When a near-interfacial H_i defect in the a-HfO2/single-layer MoS2 heterostructure (0.4 Å inside 1L MoS2 from interface #2, 1 O neighbours at charge +1, 1 S neighbours at charge -1) is calculated with r²SCAN+rVV10 (remark: one site in one model; shallow levels aren't counted), the stable net charge for a Fermi energy anywhere between the band edges of the MoS2 monolayer is 1 e. When S on O's site near the interface of amorphous SiO2 on monolayer MoS2 (7.0 Å into the amorphous SiO2 from interface 2, at a site bonded to 2 Si) is calculated with r²SCAN+rVV10 (remark: one site in one model; shallow levels aren't counted), the stable net charge for a Fermi energy anywhere between the band edges of the MoS2 monolayer is 0.00 e. We ran HSE06+D3(BJ) on an O vacancy near the interface of an amorphous Al2O3 layer on a MoS2 monolayer (within a-Al2O3, 4.8 Å beyond interface 2, first shell of 3 Al) (remark: one site in one model; shallow levels aren't counted; a lower structure may be missing) and found that its stable net charge for a Fermi energy anywhere between the band edges of the MoS2 monolayer is 2 e.